HSE06 predicts that Pb2ZnF6 (Fm-3m) has a calculated VBM–CBM gap of 5.0 eV.
LDA gives Lu3GaO6 (Cmc21) a cell volume per atom of 12 Å3/atom.
r2SCAN predicts that RbCaO3(O2)2 (Pm) has a largest atom-resolved magnetic moment of 0.33 Bohr magnetons, a μ0M of 0.08 T and an E(lowest non-FM order) − E(FM) of -5.5 meV per magnetic atom.
a test of r2SCAN+U's magnetic order (no splitting calculated) predicts that CsSnVF6 (Imma) has a mean AM spin splitting at the HSE06 level of 0.000 eV.